Simulation summary

- Sc2V4O9 (space group P-3c1), element: V: PBEsol+U+V average Hubbard interaction ⟨U⟩ by the linear-response (LR) method 6.01 eV, average metal–ligand intersite Hubbard V from linear response 1.10 eV, d-orbital contribution to the valence band maximum from PBEsol+U+V 50 %
- Ba2CuIrO6 (space group I4/m), element: Ir: PBEsol+U+V average Hubbard interaction ⟨U⟩ by the linear-response (LR) method 4.70 eV, average metal–ligand intersite Hubbard V from linear response 1.28 eV, d-orbital contribution to the valence band maximum from PBEsol+U+V 16 %